Mo4AgGeC2 [#187] / MACE-MPA-0 (machine-learned potential) / volume: 13 Å³ per atom
W2B3 [Imm2] / DFT-PBEsol / volume: 10 Å³ per atom